ruthenium (P6_3/mmc, #194), (0001) cleavage through a layer of substitutional Ta on Ru sites, Ta areal density 7.9 nm⁻², i.e. 1 per 2 in-plane primitive cells, uncharged cell, interlayer spacing 2.13 Å at the cut by r2SCAN (remark: not checked against measurements) -> rigid ΔW_sep per Ta atom (doped minus pure crystal) -0.09 eV, theoretical cohesive strength for rigid-block separation 38.1 GPa, relative change in maximum cleavage stress compared with the pristine crystal -3.8 %
iridium (Fm-3m, #225), (111) cleavage through a layer of substitutional Ta on Ir sites, Ta areal density 3.91 nm⁻², i.e. 1 per 4 in-plane primitive cells, uncharged cell, interlayer spacing 2.22 Å at the cut by PBEsol on rescaled r²SCAN geometries (remark: not checked against measurements) -> rigid ΔW_sep per Ta atom (doped minus pure crystal) 0.44 eV, maximum traction under rigid separation (estimated at the r2SCAN peak-traction opening) 45.2 GPa, relative shift of the maximum traction from the pure-crystal value, estimated at the opening of maximum traction in r2SCAN 1.1 %